Computed values

- otherwise H-covered Si(110), gain peak (mostly the symmetric Si-H stretch of SiH3 bonded to Ge) in the infrared difference spectrum (after less before, reacting groups only, field normal to the surface, 20 cm-1 line width) of the step Si2H6(g) → SiH3* + SiH3* (at two bonded surface atoms (bare Ge and bare Ge)), 1.3 nm² cell: r2SCAN+rVV10 (remark: the product may have lower forms) harmonic wavenumber 2195 cm-1
- gallium mononitride (GaN), Al_Ga-H_i, charge +1, Cs symmetry, local vibrational mode: the 3rd highest of 6, in a phonon gap: r²SCAN (remark: its lab check passed, but had no case like this) harmonic wavenumber 514 cm-1
- SiO2(101) (α-cristobalite, 4.9 single silanols/nm²), band of the Si-O stretch of OH bonded to Si (mixed with the motion of the slab's own bonds; 2 modes per cell) at the reacting site before the step Hf-O-H* + SiCl4 → Hf-O-SiCl3* + HCl (earlier: HfCl4 binds at O-H and loses Cl as HCl, then H2O replaces the grafted group's Cl with OH, releasing HCl (three times)), 1.6 nm² cell: rev-vdW-DF2 (remark: such values missed their lab check in r2SCAN+rVV10) harmonic wavenumber (intensity-weighted mean) 919 cm-1
- hydroxylated monoclinic HfO2(-111), with 2.3 terminal OH and 2.3 bridging OH per nm², band of the bend of OH bonded to two Hf (mixed with the Hf-O stretch of OH bonded to two Hf; the 4th highest in wavenumber of 5 such; one mode per cell) at the reacting site after the step O-H* + HfCl4 → O-HfCl3* + HCl, 1.3 nm² cell: GGA-PBEsol (remark: such values missed their lab check in r2SCAN+rVV10; the product may have lower forms; less sure, as it couples to atoms that were held) harmonic wavenumber 597 cm-1